DFT results

Compound & Space group & Case & Method & Remark & Result \\
\hline
diamond cubic elemental silicon & - & substitutional selenium paired with substitutional gold, charge +1, spin 1, about C3v symmetry, nucleus: Si with 4 Si at 2.34 to 2.36 Å, 3.86 Å from the atom with the most spin, mean of 6 alike & r2SCAN on HSE06 geometries & the ground state is unsure; the isotropic part lacks core polarization & isotropic ²⁹Si hyperfine coupling a -9.58 MHz; axial ²⁹Si hyperfine coupling b (A∥ = a + 2b) -2.09 MHz \\
zinc-blende indium monoarsenide & F-43m & substitutional tungsten on the indium site, charge state +1, 2 unpaired electrons, free-carrier scattering neglected, defect concentration 1 × 10²⁰ cm⁻³ & HSE06 (partly with r2SCAN force constants) + T-matrix and Boltzmann transport & the same calculation in r2SCAN missed its lab check on dopants that give free carriers; leaves out scattering by the defect's spin or reorientation & lattice thermal conductivity at 300 K (with only the defect's mass change) 21.0 W/(m K) \\
SiH₄* dissociation into SiH₃* and H* on the Si-terminated (112) surface of tetragonal MoSi₂ with 16.9 preadsorbed F atoms per nm² & - & surface cell area 1.24 nm² & harmonic transition-state theory on RPBE//rev-vdW-DF2 & the surface itself rearranges; the layer has a lower arrangement that the search missed; the layer rearranges into a higher form than its reference, and a lower one may exist; may include a further rebuilding of the surface; the reactant is unbound in this method, so this means little & log10 of the forward rate constant in s⁻¹ (200 °C) -14.0; log10 of the forward rate constant in s⁻¹ (300 °C) -9.7; log10 of the forward rate constant in s⁻¹ (400 °C) -6.7 \\
decomposition of chemisorbed or physisorbed SiClN(CH₃)₂ to surface-bound SiN(CH₃)₂ and Cl on Co/Si-terminated CoSi₂(110) & - & - & harmonic transition-state theory on optB88-vdW//rev-vdW-DF2 & the same calculation in rev-vdW-DF2 missed its lab check on barriers & log10 of the forward rate constant in s⁻¹ (200 °C) 10.2; log10 of the forward rate constant in s⁻¹ (300 °C) 10.9; log10 of the forward rate constant in s⁻¹ (400 °C) 11.4; log10 of the backward rate constant in s⁻¹ (300 °C, per site at unit coverages) 7.3 \\